First-principles data

With r²SCAN, we obtain for uranium cobalt silicide (UCo₂Si₂) (space group No. 139) a shear elastic modulus of 96 GPa and a modulus of elasticity of 239 GPa.
With r²SCAN, we obtain for La₂Se₃O₉ (space group No. 62) a shear elastic modulus of 27 GPa and a modulus of elasticity of 70 GPa.